Calculations on gaseous PtF2 (name: platinum difluoride) with binary-encounter-Bethe (BEB) theory on Hartree-Fock orbitals with an ωB97M-V threshold (remark: not checked against measurements; Hartree-Fock's electronic state may differ from DFT's) yield an electron-impact TICS at 12 eV of 0.0190 Å², an electron-impact TICS at 15 eV of 0.216 Å², an electron-impact TICS at 20 eV of 1.15 Å², an electron-impact TICS at 30 eV of 3.20 Å², an electron-impact TICS at 50 eV of 5.27 Å² and an electron-impact TICS at 70 eV of 6.07 Å². Calculations on gaseous Zr(vinyl)Cl3 (name: trichloro(vinyl)zirconium) with binary-encounter-Bethe (BEB) theory on Hartree-Fock orbitals with an ωB97M-V threshold (remark: not checked against measurements; Hartree-Fock's electronic state may differ from DFT's) yield an electron-impact TICS at 12 eV of 0.200 Å², an electron-impact TICS at 15 eV of 1.96 Å², an electron-impact TICS at 20 eV of 6.18 Å², an electron-impact TICS at 30 eV of 11.7 Å², an electron-impact TICS at 50 eV of 16.2 Å² and an electron-impact TICS at 70 eV of 17.1 Å². Calculations on gaseous LaCl3 (name: lanthanum trichloride) with binary-encounter-Bethe (BEB) theory on Hartree-Fock orbitals with an ωB97M-V threshold (remark: not checked against measurements; Hartree-Fock's electronic state may differ from DFT's) yield an electron-impact TICS at 12 eV of 0.159 Å², an electron-impact TICS at 15 eV of 2.35 Å², an electron-impact TICS at 20 eV of 6.06 Å², an electron-impact TICS at 30 eV of 10.3 Å², an electron-impact TICS at 50 eV of 13.8 Å² and an electron-impact TICS at 70 eV of 14.4 Å². With binary-encounter-Bethe (BEB) theory on Hartree-Fock orbitals with an ωB97M-V threshold, we obtain for gaseous BCl3(NH3) (name: amminetrichloroboron) (remark: not checked against measurements) an electron-impact TICS at 12 eV of 0.245 Å², an electron-impact TICS at 15 eV of 1.95 Å², an electron-impact TICS at 20 eV of 5.19 Å², an electron-impact TICS at 30 eV of 9.68 Å², an electron-impact TICS at 50 eV of 13.4 Å² and an electron-impact TICS at 70 eV of 14.1 Å². Calculations on gaseous BHEt2 (name: diethylborane) with binary-encounter-Bethe (BEB) theory on Hartree-Fock orbitals with an ωB97M-V threshold (remark: not checked against measurements) yield an electron-impact TICS at 12 eV of 0.193 Å², an electron-impact TICS at 15 eV of 1.26 Å², an electron-impact TICS at 20 eV of 4.32 Å², an electron-impact TICS at 30 eV of 8.88 Å², an electron-impact TICS at 50 eV of 12.6 Å² and an electron-impact TICS at 70 eV of 13.4 Å². Calculations on gaseous SnF2Cl (name: chlorodifluorotin) with binary-encounter-Bethe (BEB) theory on Hartree-Fock orbitals with an ωB97M-V threshold (remark: not checked against measurements) yield an electron-impact TICS at 12 eV of 0.0959 Å², an electron-impact TICS at 15 eV of 0.525 Å², an electron-impact TICS at 20 eV of 1.98 Å², an electron-impact TICS at 30 eV of 4.53 Å², an electron-impact TICS at 50 eV of 6.86 Å² and an electron-impact TICS at 70 eV of 7.58 Å². Calculations on gaseous CF3CF=CH2 (name: 2,3,3,3-tetrafluoropropene) with binary-encounter-Bethe (BEB) theory on Hartree-Fock orbitals with an ωB97M-V threshold (remark: not checked against measurements) yield an electron-impact TICS at 12 eV of 0.0832 Å², an electron-impact TICS at 15 eV of 0.367 Å², an electron-impact TICS at 20 eV of 1.10 Å², an electron-impact TICS at 30 eV of 3.62 Å², an electron-impact TICS at 50 eV of 6.69 Å² and an electron-impact TICS at 70 eV of 8.01 Å². Calculations on gaseous SiOClBr (name: bromochlorooxosilicon) with binary-encounter-Bethe (BEB) theory on Hartree-Fock orbitals with an ωB97M-V threshold (remark: not checked against measurements) yield an electron-impact TICS at 12 eV of 0.0953 Å², an electron-impact TICS at 15 eV of 0.886 Å², an electron-impact TICS at 20 eV of 3.26 Å², an electron-impact TICS at 30 eV of 6.62 Å², an electron-impact TICS at 50 eV of 9.46 Å² and an electron-impact TICS at 70 eV of 10.1 Å². With binary-encounter-Bethe (BEB) theory on Hartree-Fock orbitals with an ωB97M-V threshold, we obtain for gaseous SiMe3F (name: fluorotrimethylsilane) (remark: not checked against measurements) an electron-impact TICS at 12 eV of 0.256 Å², an electron-impact TICS at 15 eV of 0.968 Å², an electron-impact TICS at 20 eV of 3.65 Å², an electron-impact TICS at 30 eV of 7.84 Å², an electron-impact TICS at 50 eV of 11.5 Å² and an electron-impact TICS at 70 eV of 12.3 Å². Calculations on gaseous borazine with binary-encounter-Bethe (BEB) theory on Hartree-Fock orbitals with an ωB97M-V threshold (remark: not checked against measurements) yield an electron-impact TICS at 12 eV of 0.361 Å², an electron-impact TICS at 15 eV of 1.38 Å², an electron-impact TICS at 20 eV of 3.82 Å², an electron-impact TICS at 30 eV of 7.79 Å², an electron-impact TICS at 50 eV of 11.2 Å² and an electron-impact TICS at 70 eV of 12.0 Å². With binary-encounter-Bethe (BEB) theory on Hartree-Fock orbitals with an ωB97M-V threshold, we obtain for gaseous SiF3(OtBu) (name: (tert-butoxy)trifluorosilane) (remark: not checked against measurements) an electron-impact TICS at 12 eV of 0.0642 Å², an electron-impact TICS at 15 eV of 0.517 Å², an electron-impact TICS at 20 eV of 2.85 Å², an electron-impact TICS at 30 eV of 7.98 Å², an electron-impact TICS at 50 eV of 13.2 Å² and an electron-impact TICS at 70 eV of 15.0 Å². Calculations on gaseous Ta(SiH3)F4 (name: tetrafluoro(silyl)tantalum) with binary-encounter-Bethe (BEB) theory on Hartree-Fock orbitals with an ωB97M-V threshold (remark: not checked against measurements; Hartree-Fock's electronic state may differ from DFT's) yield an electron-impact TICS at 12 eV of 0.169 Å², an electron-impact TICS at 15 eV of 0.749 Å², an electron-impact TICS at 20 eV of 2.29 Å², an electron-impact TICS at 30 eV of 5.91 Å², an electron-impact TICS at 50 eV of 9.22 Å² and an electron-impact TICS at 70 eV of 10.4 Å².